DFT results

1. Cl11CsNb4 in Pmma: r2SCAN number of electrons in occupied 5p states per Cs atom 6.0, DOS-weighted average of E − E_VBM over occupied Cs 5p states -8.75 eV, number of electrons in occupied 4d states per Nb atom 3.8, DOS-weighted average of E − E_VBM over occupied Nb 4d states -3.01 eV, number of electrons in occupied 3p states per Cl atom 5.3, DOS-weighted average of E − E_VBM over occupied Cl 3p states -4.76 eV